Calculations on Ge2PtS6 [C2/m] with rVV10 yield a mean atomic volume of 20.2 A^3/atom. Calculations on ordered Ge0.3Si0.7 [Imm2] with OFR2 yield a mean atomic volume of 20.6 A^3/atom. Calculations on Al2Zr [P6/mmm] with vdW-DF3-opt2 yield a mean atomic volume of 17.9 A^3/atom. With HSE06 hybrid DFT, we obtain for CuGaSrZn2 [Imm2] a mean atomic volume of 20.2 A^3/atom. Calculations on Ag2CuPd5 [I4/mmm] with SevenNet-0 (machine-learned potential) yield a mean atomic volume of 15.7 A^3/atom. With r2SCAN meta-GGA, we obtain for Al3As4Ga2InSb2 [Cm] a mean atomic volume of 25.8 A^3/atom. With DFT (PBEsol), we obtain for As3Ca2Cd2K [R-3m] a mean atomic volume of 28.6 A^3/atom. With r2SCAN meta-GGA, we obtain for Au2InZn3 [P-4m2] a mean atomic volume of 19.5 A^3/atom.